First-principles data

hydroxyl-covered monoclinic HfO2(-111) with OH densities of 2.3 nm⁻² (terminal) and 2.3 nm⁻² (bridging), C atom (bonded to 2 O and C) of intact adsorbed acetic acid, coverage 0.76 × 10¹⁴ cm⁻² by r²SCAN+rVV10 (remark: at best metastable, as a reacted form is lower) → minimum C–O bond length 1.25 angstrom, longest C–O bond length 1.28 angstrom, C-C bond distance 1.49 angstrom, perpendicular height above the outermost heavy atom of the adsorbate-free substrate 1.3 angstrom
adsorbate-free Ru(0001), C atom (bonded to 2 O and C, and to Ru of the surface) of intact adsorbed CF3COOH, coverage 0.99 × 10¹⁴ cm⁻² by r²SCAN+rVV10 → minimum C–O bond length 1.35 angstrom, longest C–O bond length 1.49 angstrom, C-C bond distance 1.53 angstrom, r(C_ads–Ru_surf) 2.12 angstrom, perpendicular height above the outermost heavy atom of the adsorbate-free substrate 1.9 angstrom